[PBE0-D3(BJ)] gas-phase reaction In(OiPr) → In + OiPr: r(In-O), leaving ligand, reactant geometry = 2.012 Å, Wiberg-Mayer bond order to the leaving group (total) = 0.88, relaxed force constant of the bond that breaks = 217 N/m, q_Bader(leaving ligand) in the reactant = -0.70 e, electronic dissociation energy with fragments kept at their geometries in the reactant = 351 kJ/mol
[PBE0-D3(BJ)] the gas-phase reaction In(dmamp)3 → In(dmamp)2 + dmamp, dmamp: 1-dimethylamino-2-methyl-2-propoxo: r(In-O), leaving ligand, reactant geometry = 2.049 Å, r(In-N), leaving ligand, reactant geometry = 2.551 Å, Wiberg-Mayer bond order to the leaving group (total) = 0.85, q_Bader(leaving ligand) in the reactant = -0.62 e, electronic dissociation energy with fragments kept at their geometries in the reactant = 385 kJ/mol